Simulation summary

Task: estimate the r²SCAN result for the (10-11) surface of Ta36AuSi17C18 (R3m).
Answer: specific surface energy 2.30 J/m²

Task: estimate the r²SCAN+rVV10 result for the (01-11) surface of BaSn2TeSe2 (P-3m1).
Answer: specific surface energy 0.36 J/m²

Task: estimate the r²SCAN result for the (110) surface plane of Ta₃Ru₈Al₃Sn₂ (Pm3̄m).
Answer: specific surface energy 2.36 J/m²

Task: estimate the r²SCAN result for the (105) surface of Ta3Re4Al (I4/mmm).
Answer: specific surface energy 3.48 J/m²

Q: What does r²SCAN give for the (101̄1) surface plane of W₃₁N₄₈ (P3̄1m)?
A: The specific surface energy is 2.07 J/m².

Task: estimate the r²SCAN result for the (111) surface plane of pyrochlore gadolinium hafnate.
Answer: specific surface energy 1.17 J/m²

Q: What does r²SCAN+rVV10 give for the (011̄2) surface plane of zinc hexafluorostannate (R3̄) (remark: may be polar)?
A: The specific surface energy is 1.86 J/m².

Task: estimate the r²SCAN result for the (111) surface plane of CuAu (I4₁/amd).
Answer: specific surface energy 1.22 J/m²

Q: What does r²SCAN give for the (001) surface plane of Sn₂(AsO₄)(PO₄)(OH)₂·2H₂O (P1̄)?
A: The specific surface energy is 0.37 J/m².

Q: What does r²SCAN+rVV10 give for the (133̄) surface plane of gallium sesquitelluride (Cc)?
A: The specific surface energy is 0.49 J/m².

Task: estimate the r²SCAN+rVV10 result for the (111) surface plane of CaY₃ZnInSe₈ (Pmc2₁).
Answer: specific surface energy 0.63 J/m²

Q: What does r²SCAN give for the (0001) surface plane of Ta₂InC (R3̄m)?
A: The specific surface energy is 0.64 J/m².

Task: estimate the r²SCAN+rVV10 result for the (116) surface plane of CuIn₂AsTe₂ (I4̄m2).
Answer: specific surface energy 0.54 J/m²

Task: estimate the r²SCAN result for the (101̄) surface plane of Sr₇Nb₂O₁₂ (P2/c).
Answer: specific surface energy 1.04 J/m²

Task: estimate the r²SCAN result for the (101) surface plane of Hf₃Au₄Sn₄ (Pmn2₁).
Answer: specific surface energy 1.05 J/m²

Task: estimate the r²SCAN result for the (301̄) surface plane of Cu₂In₂TeS₃ (C2).
Answer: specific surface energy 0.46 J/m²

Task: estimate the r²SCAN result for the (0001) surface plane of ScTa₂N₂ (R3̄m).
Answer: specific surface energy 2.85 J/m²

Q: What does r²SCAN give for the (116) surface plane of neodymium oxytungstate (I4₁/acd)?
A: The specific surface energy is 0.73 J/m².

Task: estimate the r²SCAN result for the (001) surface plane of Mg₅Ag₉ (Pmma) (another cut).
Answer: specific surface energy 0.89 J/m²

Q: What does r²SCAN give for the (110) surface of Mg3Zn16AlO(OH)20F19 (P1) (remark: perhaps lowered by a distortion)?
A: The specific surface energy is 0.68 J/m².

Q: What does r²SCAN+rVV10 give for the (023) surface of LaYSe3 (Cmcm)?
A: The specific surface energy is 0.76 J/m².

Task: estimate the r²SCAN+rVV10 result for the (110) surface plane of B₂SO₆ (C2/m).
Answer: specific surface energy 0.16 J/m²

Q: What does r²SCAN give for the (101̄4) surface plane of B₁₇N₁₅ (R3m) (remark: may be polar)?
A: The specific surface energy is 1.19 J/m².

Q: What does r²SCAN give for the (112̄1) surface plane of Hf₂ZrOs₃Ir₃Al₃ (P3m1) (remark: may be polar)?
A: The specific surface energy is 2.83 J/m².

Task: estimate the r²SCAN result for the (001) surface plane of W₄Te₁₁SeO₄₈ (P1̄) (remark: may be polar).
Answer: specific surface energy 1.30 J/m²

Task: estimate the r²SCAN result for the (10-10) surface of SrSi4O9 (P321).
Answer: specific surface energy 1.35 J/m²

Task: estimate the r²SCAN result for the (10-10) surface of ScMg2Rh3 (P-3m1).
Answer: specific surface energy 1.90 J/m²

Q: What does r²SCAN+rVV10 give for the (331) surface plane of LiAlC (F4̄3m) (remark: may be polar)?
A: The specific surface energy is 1.87 J/m².

Task: estimate the r²SCAN result for the (1-10) surface of Ti7Ge16WO48 (P1).
Answer: specific surface energy 0.71 J/m²

Task: estimate the GGA-PBEsol result for the (221) surface plane of Ta₄Ni₄In₃Ga (P4̄3m) (no spin) (remark: may be polar).
Answer: specific surface energy 2.31 J/m²

Task: estimate the r²SCAN+rVV10 result for the (101̄) surface plane of Pb₆Y₂HfSn₂Te₁₃ (P1̄).
Answer: specific surface energy 0.39 J/m²

Q: What does r²SCAN give for the (101) surface plane of SrZn₁₂ (I4/mmm)?
A: The specific surface energy is 0.86 J/m².